We ran rev-vdW-DF2 on a sheet of W2S3Se (P2/m) (1 layer) and found that its ⟨d_NN⟩ is 2.434 Å, its vertical distance between the top and bottom atoms is 3.312 Å, its a is 3.201 Å and its length of lattice vector b is 5.538 Å. When the (10-10) surface of HfW5N6 (P-31m) (4.3 Å film) is calculated with PBE, the ⟨d_NN⟩ is 2.094 Å, the z_max − z_min of the slab's atomic positions is 2.781 Å and the shortest interatomic distance d_min is 2.052 Å. When the orthorhombic Au2SnTe3 (100) surface (Imm2) (6.8 Å film) is calculated with PBEsol, the ⟨d_NN⟩ is 2.686 Å, the z_max − z_min of the slab's atomic positions is 5.094 Å and the shortest interatomic distance d_min is 2.643 Å. When the hexagonal Ti3Al (0001) surface (P63/mmc) (11.5 Å film) is calculated with PBEsol, the ⟨d_NN⟩ is 2.779 Å, the z_max − z_min of the slab's atomic positions is 9.278 Å and the shortest interatomic distance d_min is 2.761 Å. We ran PBE on the (010) surface of TiNbSiGe (Cm) (5.4 Å film) and found that its ⟨d_NN⟩ is 2.498 Å, its z_max − z_min of the slab's atomic positions is 4.106 Å and its shortest interatomic distance d_min is 2.416 Å. We ran PBEsol on the monoclinic Hf3S4 (001) surface (C2/m) (16.9 Å film) and found that its ⟨d_NN⟩ is 2.508 Å, its z_max − z_min of the slab's atomic positions is 14.43 Å and its shortest interatomic distance d_min is 2.422 Å. We ran PBEsol on the rhombohedral SrZrBi2 (11-20) surface (R-3m) (4.3 Å film) and found that its ⟨d_NN⟩ is 2.994 Å, its z_max − z_min of the slab's atomic positions is 2.660 Å and its shortest interatomic distance d_min is 2.878 Å. We ran LDA on the (001) surface of perovskite YTiO3 (Pnma) (5.2 Å film) and found that its ⟨d_NN⟩ is 1.963 Å, its z_max − z_min of the slab's atomic positions is 4.148 Å and its shortest interatomic distance d_min is 1.837 Å. When the hexagonal ordered Hf0.5Zr0.5 (11-20) surface (P-6m2) (4.8 Å film) is calculated with PBE, the ⟨d_NN⟩ is 2.974 Å, the z_max − z_min of the slab's atomic positions is 3.036 Å and the shortest interatomic distance d_min is 2.939 Å. When the tetragonal Zr2Fe (101) surface (6.3 Å film) is calculated with r²SCAN, the ⟨d_NN⟩ is 2.508 Å, the z_max − z_min of the slab's atomic positions is 4.658 Å and the shortest interatomic distance d_min is 2.466 Å. We ran rev-vdW-DF2 on an isolated sheet of monoclinic ordered W0.5Mo0.5Te2 (C2/m) (2 layers) and found that its ⟨d_NN⟩ is 2.731 Å, its vertical distance between the top and bottom atoms is 10.67 Å and its average spacing between adjacent layers is 7.035 Å. We ran PBEsol on the AlN (10-10) surface (13.5 Å film) and found that its ⟨d_NN⟩ is 1.850 Å, its z_max − z_min of the slab's atomic positions is 11.60 Å and its shortest interatomic distance d_min is 1.768 Å. When the cubic Mg3P2 (111) surface (Pn-3m) (3.5 Å film) is calculated with r²SCAN, the ⟨d_NN⟩ is 2.417 Å, the z_max − z_min of the slab's atomic positions is 1.037 Å and the shortest interatomic distance d_min is 2.379 Å. We ran PBE+D3(BJ) on an isolated sheet of orthorhombic CuSiO3 (Pmma) (2 layers) (remark: not the ground state) and found that its ⟨d_NN⟩ is 1.701 Å, its vertical distance between the top and bottom atoms is 10.71 Å and its average spacing between adjacent layers is 4.955 Å. When the monoclinic YNbO4 (001) surface (P2/c) (13.1 Å film) is calculated with PBEsol, the ⟨d_NN⟩ is 1.943 Å, the z_max − z_min of the slab's atomic positions is 12.59 Å and the shortest interatomic distance d_min is 1.824 Å. When the tetragonal TiMoN (100) surface (I-4m2) (4.2 Å film) is calculated with PBEsol, the ⟨d_NN⟩ is 2.025 Å, the z_max − z_min of the slab's atomic positions is 2.827 Å and the shortest interatomic distance d_min is 1.997 Å. We ran PBE on the trigonal HfTi2N3 (10-10) surface (P-3m1) (8.0 Å film) and found that its ⟨d_NN⟩ is 2.033 Å, its z_max − z_min of the slab's atomic positions is 6.819 Å and its shortest interatomic distance d_min is 1.954 Å. When the tetragonal TaNbN (100) surface (P4/nmm) (4.7 Å film) is calculated with PBEsol, the ⟨d_NN⟩ is 2.061 Å, the z_max − z_min of the slab's atomic positions is 3.174 Å and the shortest interatomic distance d_min is 1.984 Å. We ran PBE on the (10-10) surface of wurtzite GaN (P63mc) (8.4 Å film) and found that its ⟨d_NN⟩ is 1.895 Å, its z_max − z_min of the slab's atomic positions is 6.465 Å and its shortest interatomic distance d_min is 1.831 Å. When a sheet of 2H-WS2 (P63/mmc) (4 layers) is calculated with r2SCAN+D3(BJ), the ⟨d_NN⟩ is 2.406 Å, the vertical distance between the top and bottom atoms is 21.76 Å and the average spacing between adjacent layers is 6.212 Å. We ran PBEsol on the orthorhombic AgCuPdSn (100) surface (Pmn21) (4.5 Å film) and found that its ⟨d_NN⟩ is 2.657 Å, its z_max − z_min of the slab's atomic positions is 2.527 Å and its shortest interatomic distance d_min is 2.578 Å. When the (010) surface of Al5GaSb6 (Cm) (6.6 Å film) is calculated with r²SCAN, the ⟨d_NN⟩ is 2.666 Å, the z_max − z_min of the slab's atomic positions is 4.881 Å and the shortest interatomic distance d_min is 2.652 Å. When the trigonal Ti3AlN4 (11-20) surface (P3m1) (6.4 Å film) is calculated with PBEsol, the ⟨d_NN⟩ is 1.876 Å, the z_max − z_min of the slab's atomic positions is 4.960 Å and the shortest interatomic distance d_min is 1.806 Å. When an isolated sheet of trigonal Zn2PBr (P3m1) (2 layers) is calculated with PBE+D3(BJ), the ⟨d_NN⟩ is 2.366 Å, the vertical distance between the top and bottom atoms is 10.53 Å and the average spacing between adjacent layers is 6.845 Å. When a sheet of 1T-PtSe2 (P-3m1) (3 layers) is calculated with rVV10, the ⟨d_NN⟩ is 2.570 Å, the vertical distance between the top and bottom atoms is 13.23 Å and the average spacing between adjacent layers is 5.277 Å. When the orthorhombic Sr2Ca2SiGe (100) surface (Pmn21) (9.8 Å film) is calculated with PBEsol, the ⟨d_NN⟩ is 2.990 Å, the z_max − z_min of the slab's atomic positions is 7.909 Å and the shortest interatomic distance d_min is 2.856 Å. When the (001) surface of thenardite (Na2SO4) (Fddd) (9.3 Å film) is calculated with PBEsol, the ⟨d_NN⟩ is 1.728 Å, the z_max − z_min of the slab's atomic positions is 7.867 Å and the shortest interatomic distance d_min is 1.485 Å. We ran PBE on the (10-10) surface of Al6As5P (P31m) (6.0 Å film) and found that its ⟨d_NN⟩ is 2.432 Å, its z_max − z_min of the slab's atomic positions is 4.442 Å and its shortest interatomic distance d_min is 2.408 Å. We ran PBEsol on the tetragonal ordered Zr0.5Ti0.5O2 (100) surface (I-4m2) (5.8 Å film) and found that its ⟨d_NN⟩ is 1.890 Å, its z_max − z_min of the slab's atomic positions is 4.841 Å and its shortest interatomic distance d_min is 1.743 Å. When the NaCl-type HfC (001) surface (20.7 Å film) is calculated with PBEsol, the ⟨d_NN⟩ is 2.276 Å, the z_max − z_min of the slab's atomic positions is 18.50 Å and the shortest interatomic distance d_min is 2.210 Å. We ran r²SCAN on the (110) surface of fluorite-type PtAl2 (Fm-3m) (12.5 Å film) and found that its ⟨d_NN⟩ is 2.517 Å, its z_max − z_min of the slab's atomic positions is 10.29 Å and its shortest interatomic distance d_min is 2.496 Å. When the orthorhombic CoPtGeSi (010) surface (Pmc21) (6.0 Å film) is calculated with r²SCAN, the ⟨d_NN⟩ is 2.289 Å, the z_max − z_min of the slab's atomic positions is 4.557 Å and the shortest interatomic distance d_min is 2.249 Å.